According to r2SCAN meta-GGA, the (210) surface of Ga2O3 (Pbcn) has a surface energy σ of 1.17 J m-2.